First-principles data

* Ge2HfSnO6 (space group P4/m): MACE-MPA-0 (machine-learned potential) elastic modulus C44 63.27 GPa, Voigt-Reuss-Hill Poisson ratio ν_VRH 0.304, polycrystalline longitudinal sound velocity 6.039 km/s, v_t (polycrystal) 3.203 km/s, Debye temperature from elastic wave velocities 454.9 K
* Hf₃Ti₂CrN₆ (space group Pm): DFT-LDA (remark: doubtful: it includes the strain energy of another functional's geometry) enthalpy of formation -1.85 eV/atom
* GeWO5 (space group Amm2): MACE-MPA-0 (machine-learned potential) V/N 13.1 Å3/atom
* CoNbS₄, 2D sheet, uniaxially strained by +0.5% along a shortest lattice vector: DFT (PBE) lattice parameter a 3.382 Å, lattice parameter b 5.377 Å, mean nearest-neighbor separation 2.331 Å, z_max − z_min of the atomic positions 3.058 Å, shortest S–neighbor distance in the first coordination shell 2.307 Å, maximum first-shell bond length around sulfur 2.464 Å
* CaZnO₂ (space group P-4m2): SevenNet-l3i5 (machine-learned potential) enthalpy of formation -2.08 eV/atom
* Fe₂AsCl (space group P-6m2): DFT (PBE) net magnetic moment μ 0.92 μB/atom
* Pt₈GeSi₇ (space group Pm): rev-vdW-DF2 average DOS within approximately ±0.4 eV of the Fermi level 0.256 states/eV per atom
* Li3SbTe4 (space group P-43m): MACE-MPA-0+D3(BJ) (machine-learned potential) V/N 29.4 Å3/atom